First-principles data

compound, system, theory, remark, energy relative to 0.75 rock-salt MgO + 0.25 rock-salt CaO [meV per formula unit]
"rs-MgO (16-f.u. supercell, 4 Mg replaced with Ca)", disorder modeled by one quasirandom supercell at zero stress, PBEsol, not checked against measurements, 150.0
(110) MgO/CaO superlattice in the rock-salt structure, "alternating layers 3 and 1 cation planes thick, mechanically free", PBEsol, not checked against measurements, 172.2